Computed values

Task: estimate the DD-r²SCAN result for Taᵢ in baddeleyite-type HfO₂ (net spin 0 μB at charge +3 and 1 μB at charge +2) (remark: the spin is unsure; a lower electronic state was found; such values missed their lab check).
Answer: relaxation energy in charge state +3, from the equilibrium geometry of charge state +2 0.97 eV, HR factor, q = +3, starting at the q = +2 geometry 28, effective phonon energy at charge +3, +3/+2 configuration coordinate 28 meV, relaxation energy in charge state +2, from the equilibrium geometry of charge state +3 1.02 eV, HR factor, q = +2, starting at the q = +3 geometry 29 and effective phonon energy at charge +2, +3/+2 configuration coordinate 29 meV

Task: estimate the HSE06 result for V_{O} in alpha-quartz SiO₂ (P3₂21, #154) (net spin 0 μB at charge +2 and 1 μB at charge +1) (remark: one charge is never the lowest (negative U); such values missed their lab check).
Answer: relaxation energy in charge state +2, from the equilibrium geometry of charge state +1 2.28 eV and relaxation energy in charge state +1, from the equilibrium geometry of charge state +2 2.81 eV

Q: What does DD-r²SCAN give for a nearest-neighbor Ge_{Si}–V_{N} pair in beta-Si₃N₄ (P6₃/m, #176) (on the N site with 3 Si neighbours at a mean 1.74 Å, net spin 1 μB at charge -2 and 0 μB at charge -3, in a metastable form at charge -3) (remark: such values missed their lab check)?
A: The relaxation energy in charge state -2, from the equilibrium geometry of charge state -3 is 1.11 eV, the HR factor, q = -2, starting at the q = -3 geometry is 25, the effective phonon energy at charge -2, -2/-3 configuration coordinate is 38 meV, the relaxation energy in charge state -3, from the equilibrium geometry of charge state -2 is 1.02 eV, the HR factor, q = -3, starting at the q = -2 geometry is 26 and the effective phonon energy at charge -3, -2/-3 configuration coordinate is 33 meV.

Q: What does HSE06 give for Cu on Si's site in 4H-SiC (P63mc) (on the hexagonal site of Si, net spin 2 μB at charge +1 and 3 μB at charge 0) (remark: the spin is unsure; such values missed their lab check)?
A: The relaxation energy in charge state +1, from the equilibrium geometry of charge state 0 is 0.19 eV, the HR factor, q = +1, starting at the q = 0 geometry is 2.8, the effective phonon energy at charge +1, +1/0 configuration coordinate is 50 meV, the relaxation energy in charge state 0, from the equilibrium geometry of charge state +1 is 0.20 eV, the HR factor, q = 0, starting at the q = +1 geometry is 2.9 and the effective phonon energy at charge 0, +1/0 configuration coordinate is 54 meV.